Calculated properties

r²SCAN+rVV10 gives a Nb dopant on an In site (Nb_In) (site 1 of 2) in In3Te4 (#166) (1 out of 12) a mean density of states in a window of roughly ±0.4 eV centred on E_F of 0.418 states/eV per atom.
DFT-r2SCAN predicts that a Ga dopant on a Pt site (Ga_Pt) in Ti2RhPtCu2Al2 (#115) (1 out of 4) has a mean density of states in a window of roughly ±0.4 eV centred on E_F of 0.466 states/eV per atom.
DFT (LDA) predicts that CeAu4Zn2 (#139) has a mean density of states in a window of roughly ±0.4 eV centred on E_F of 1.544 states/eV per atom, a degree of spin polarisation around E_F of 32.95 % and a highest spin magnetic moment among all atomic sites of 0.439 μB.
DFT-PBEsol gives As substituting for Al (12-fold site) in Mn3Al10 (P63/mmc) (1 in 20) a mean density of states in a window of roughly ±0.4 eV centred on E_F of 0.596 states/eV per atom, a net spin magnetic moment per cell of 0.000 μB and a highest spin magnetic moment among all atomic sites of 0.000 μB.
DFT-HSE06 predicts that In2GaSb3 (#12) has a mean density of states in a window of roughly ±0.4 eV centred on E_F of 0.519 states/eV per atom.
r²SCAN+rVV10 predicts that a Sc dopant on a Ni site (Sc_Ni) in Ni3In (#221) (1 out of 24) has a mean density of states in a window of roughly ±0.4 eV centred on E_F of 0.765 states/eV per atom, a degree of spin polarisation around E_F of -37.29 %, a net spin magnetic moment per cell of 4.628 μB and a highest spin magnetic moment among all atomic sites of 0.438 μB.
DFT (LDA) gives a neutral Mg-on-In antisite (site 2 of 2) in MgIn2VO6 (R3) (40-atom cell) a mean density of states in a window of roughly ±0.4 eV centred on E_F of 0.323 states/eV per atom, a degree of spin polarisation around E_F of 82.67 %, a net spin magnetic moment per cell of 3 μB and a highest spin magnetic moment among all atomic sites of 0.803 μB.
DFT-r2SCAN predicts that a Cd dopant on a Li site (Cd_Li) in Li2CuAs (#164) (1 out of 36) has a mean density of states in a window of roughly ±0.4 eV centred on E_F of 0.068 states/eV per atom.
r²SCAN+rVV10+SOC gives a neutral Sc-on-Y antisite defect (Sc_Y) in Y2ScNiCu2Al3 (#38) (supercell size: 36 atoms) a mean density of states in a window of roughly ±0.4 eV centred on E_F of 0.672 states/eV per atom.
DFT-r2SCAN gives a neutral native Al interstitial (Al_i) in La2Ir3PdAl4 (#115) (supercell size: 40 atoms) a mean density of states in a window of roughly ±0.4 eV centred on E_F of 0.579 states/eV per atom.
DFT-PBEsol gives a neutral Pd-on-Au antisite defect (Pd_Au) in PtPd3Au2 (#123) (supercell size: 24 atoms) a mean density of states in a window of roughly ±0.4 eV centred on E_F of 1.196 states/eV per atom.
MS-PBEl predicts that a Pd dopant on a Pt site (Pd_Pt) (14-fold site) in Pt3Ni4Ge4 (#156) (1 out of 9) has a mean density of states in a window of roughly ±0.4 eV centred on E_F of 0.450 states/eV per atom.
DFT-r2SCAN gives a Hg dopant on an Al site (Hg_Al) (site 6 of 6) in Ga2Al6N7P (#156) (1 out of 18) a mean density of states in a window of roughly ±0.4 eV centred on E_F of 0.021 states/eV per atom.
DFT-PBEsol gives a Pd dopant on a Zn site (Pd_Zn) in Ti2ZnN (#194) (1 out of 8) a mean density of states in a window of roughly ±0.4 eV centred on E_F of 0.587 states/eV per atom.
DFT-r2SCAN predicts that a neutral Al-on-Ni antisite defect (Al_Ni) (site 2 of 3) in Sr2Ni4AlGe3 (#115) (supercell size: 30 atoms) has a mean density of states in a window of roughly ±0.4 eV centred on E_F of 0.608 states/eV per atom.
HISS gives Nb substituting for Hf (next to 6 Te) in Hf2ZrSeTe5 (P3m1) (1 in 8) a mean density of states in a window of roughly ±0.4 eV centred on E_F of 0.182 states/eV per atom.
DFT-PBEsol predicts that CaLa2InO (#10) has a mean density of states in a window of roughly ±0.4 eV centred on E_F of 0.573 states/eV per atom.
HSE12s predicts that a Hf dopant on a La site (Hf_La) (13-fold site) in La3Zn2 (#139) (1 out of 15) has a mean density of states in a window of roughly ±0.4 eV centred on E_F of 0.782 states/eV per atom.
r²SCAN+SOC gives HfZrTa2Ge2 (I4mm) a mean density of states in a window of roughly ±0.4 eV centred on E_F of 0.450 states/eV per atom.
r²SCAN+SOC predicts that a neutral native Sc interstitial (Sc_i) in ScZr4Se8 (#166) (supercell size: 26 atoms) has a mean density of states in a window of roughly ±0.4 eV centred on E_F of 0.477 states/eV per atom.
BEEF-vdW predicts that Si substituting for Nb (next to 5 Au and 9 Nb) in Nb3Au2 (I4/mmm) (6.67% Si) has a mean density of states in a window of roughly ±0.4 eV centred on E_F of 0.676 states/eV per atom.
DFT-PBEsol gives a Cu dopant on a Pt site (Cu_Pt) (site 1 of 3) in Sr2Pt4Zn3Ga (#21) (1 out of 12) a mean density of states in a window of roughly ±0.4 eV centred on E_F of 0.367 states/eV per atom.
DFT-PBEsol predicts that an Au dopant on a Ru site (Au_Ru) (site 2 of 3) in Ru3Co6Cu5 (#156) (16.7% Au substitution) (remark: doubtful) has a mean density of states in a window of roughly ±0.4 eV centred on E_F of 0.918 states/eV per atom, a degree of spin polarisation around E_F of -26.75 % and a highest spin magnetic moment among all atomic sites of 1.638 μB.
DFT-r2SCAN gives Mg2Cu3Ga (P63/mmc) a mean density of states in a window of roughly ±0.4 eV centred on E_F of 0.260 states/eV per atom.
DFT-PBEsol predicts that a neutral Co vacancy (next to 3 Ga and 6 Hf) in Hf3Co2Ga4 (P3) (27-atom cell) has a mean density of states in a window of roughly ±0.4 eV centred on E_F of 0.508 states/eV per atom.
DFT-r2SCAN gives a neutral Nb interstitial in Nb10Sn7 (P-31m) (34-atom cell) a mean density of states in a window of roughly ±0.4 eV centred on E_F of 0.583 states/eV per atom.
DFT-PBEsol predicts that a neutral Se-on-Sc antisite defect (Se_Sc) in YScSe2 (#123) (supercell size: 32 atoms) has a mean density of states in a window of roughly ±0.4 eV centred on E_F of 0.510 states/eV per atom.
DFT-PBEsol gives a Ga dopant on a Zn site (Ga_Zn) in PdCuZnAl (#99) (1 out of 8) a mean density of states in a window of roughly ±0.4 eV centred on E_F of 0.277 states/eV per atom.
HSEsol gives a neutral vacant Sc site (Va_Sc) in Sc3Cu4Sn2 (#157) (supercell size: 27 atoms) a mean density of states in a window of roughly ±0.4 eV centred on E_F of 0.450 states/eV per atom.
HISS gives a neutral vacant Hf site (Va_Hf) in ordered Hf0.5Zr0.5N (#187) (supercell size: 48 atoms) a mean density of states in a window of roughly ±0.4 eV centred on E_F of 0.198 states/eV per atom.
optB88-vdW predicts that Sc4Au3Sn (#166) has a mean density of states in a window of roughly ±0.4 eV centred on E_F of 0.816 states/eV per atom.
HSEsol gives a Cu dopant on an Ag site (Cu_Ag) in Ba3MgAg2 (#123) (1 out of 8) a mean density of states in a window of roughly ±0.4 eV centred on E_F of 0.777 states/eV per atom.